Computed values

DD-PBE0 on HSE06 geometries run on wurtzite ZnO (space group P63mc), Ag on Zn's site next to Li on Zn's site, charge 0, spin 1, about Cs symmetry, nucleus: Zn with 4 O at 1.95 to 2.01 Å, 3.26 Å from the atom with the most spin finished: ⁶⁷Zn quadrupolar coupling constant CQ = 12.7 MHz, spin density integrated over the atom's Voronoi cell = 0.005 electrons